Computed values

compound, space group, method, result
InCa2Si, No. 11, r²SCAN, mean interband ε2 from 800 to 2500 nm 8.0
C12H12CuN10O2, P21/c, r²SCAN+rVV10 shifted to the HSE06 gap, refractive index at long wavelengths 1.73; electronic permittivity 3.01; refractive index at 589 nm 1.76; birefringence at long wavelengths 0.418; birefringence at 589 nm 0.449; Abbe number 36